Simulation summary

According to r2SCAN, tetragonal TlCu2S2 in I4/mmm has a bulk modulus B of 47 GPa.